DFT results

Formula  System  Method  Remark  Result
H_i defect in amorphous In-Ti oxide, cation ratio In:Ti = 5:1  structure 4, 155 atoms per cell, E_F = E_C, μ = ½E(H2)  DFT (r2SCAN)  a learned potential made the glass; the activation energy is too high, to judge by measurements on In-Ga-Zn oxides  sum of the lowest formation energy and the long-range migration barrier, charge +1 0.22 eV
initially bare GaN(10-10), after adsorbing 6.1 HBr per nm²  0.99 nm² cell  HSE06//r2SCAN+rVV10  -  E_VBM − E_vac for the upper half of the slab -6.76 eV; vacuum-referenced CBM projected on the upper half of the slab -3.71 eV
(2×2) GaAs(100) capped by As dimers, one H per dimer  etch step *Ga + *AsH + HCl(g) + H2O(g) → *Ga-Cl + *AsH-H + H2O(g) (HCl splitting its H-Cl bond over Ga and AsH, with H2O as the proton's relay), 1.28 nm² supercell  r2SCAN+rVV10  -  gallium-chlorine distance in the transition-state geometry, for the bond that forms 2.57 Å; oxygen-hydrogen distance in the transition-state geometry, for the bond that forms 1.04 Å; arsenic-hydrogen distance in the transition-state geometry, for the bond that forms 2.10 Å; r(Cl-H) at the TS, bond broken 1.84 Å; r(O-H) at the TS, bond broken 1.05 Å; ν_imag of the transition state (lower bound) 35 cm⁻¹
amorphous indium gallium zinc oxide with an atomic ratio of In:Ga:Zn = 1:1:2  Zn atom (neighbours O at 1.90, 1.95 and 2.08 Å; H at 1.61 Å; nearest metal In at 3.21 Å; 1.61 Å from the defect) at interstitial H (charge -1; as H on metal; nearest metals Zn at 1.6 Å, Ga at 1.8 Å, Zn at 2.9 Å, Ga at 3.0 Å and Ga at 3.3 Å)  DFT (r2SCAN)  not checked against measurements; a learned potential made the glass; usually not the lowest form at this charge; includes a lasting rearrangement of the glass; without the cell's charged background, about 0.2 eV higher per unit of positive charge; with the core hole its sign may differ  initial-state ΔBE(Zn 1s) vs. the Zn mean in the defect-free film -0.23 eV; initial-state Zn 1s core-level binding energy shift relative to the same atom in the defect-free structure -0.62 eV